Simulation summary

| Formula | Case | Functional | Remark | Result |
|---|---|---|---|---|
| N on O's site near the interface of Al2O3 on Al0.25Ga0.75N(0001) | 1.7 Å into the amorphous Al2O3 from interface 2, the N face, (000-1), of Al0.25Ga0.75N against Al2O3, at a site bonded to 3 Al | HISS | one site in one model; a metastable level in HSE06; includes a wider rearrangement of the stack; not converged with the cell's size; the same calculation in HSE06 missed its lab check | thermodynamic charge transition level ε(+2/+1) referenced to the Al$_{0.25}$Ga$_{0.75}$N valence band maximum 1.55 eV |
| Al-on-Si substitution near the Si$_3$N$_4$/polar Al$_{0.25}$Ga$_{0.75}$N interfaces | 1.7 Å into the a-Si$_3$N$_4$ layer from interface 1 with the (0001) metal face of Al$_{0.25}$Ga$_{0.75}$N, bonded to 4 N | TASK | one site in one model; one charge is only metastable; the glass itself may hold the carrier; involves a charge at which the stack's own anions bond to each other; the same calculation in HSE06 missed its lab check | thermodynamic charge transition level ε(+1/0) referenced to the Al$_{0.25}$Ga$_{0.75}$N valence band maximum -0.36 eV |
| O vacancy near the interface of SiO$_2$ on polar Al$_{0.25}$Ga$_{0.75}$N surfaces | 1.4 Å deep in a-SiO$_2$ on N-face Al$_{0.25}$Ga$_{0.75}$N (000-1), interface 2, 2 Si neighbours | r²SCAN | one site in one model; a metastable level in HSE06; not converged with the cell's size; the same calculation in HSE06 missed its lab check | thermodynamic charge transition level ε(+2/+1) referenced to the Al$_{0.25}$Ga$_{0.75}$N valence band maximum 1.94 eV |